With DFT-r2SCAN, we obtain for Pt on the Cu site (PtCu) (next to 7 Cu, 4 Ga and 1 Ge) in GaCu4Ge (Imma) (12.5% Pt doping) (remark: doubtful: the cells may differ in a second way, such as a distortion that only some of them made, so their differences needn't come from the stated change) a unit cell dimension a of 4.206 Å, a b of 15.98 Å, a c lattice constant of 4.766 Å, a ⟨dNN⟩ (dopant site, 12-fold coordination) of 2.654 Å and a change in average atomic volume of 3.728 %.
With DFT-PBEsol, we obtain for Ag on the Pb site (AgPb) in Pb2Pt (I4/mcm) (substitution level 1/16) a substitutional energy of 0.4 eV.
Calculations on Nb on the Cu site (NbCu) in rhombohedral CuLaO3 (substitution level 1/8) with DFT-r2SCAN (remark: doubtful: two programs disagree under PBEsol) yield a substitutional energy of -7.7 eV.
With LDA (VWN), we obtain for Ta substituting for Hg in HgO (P3221) (16.7% Ta) a theoretical HOMO-LUMO gap of 0.000 eV.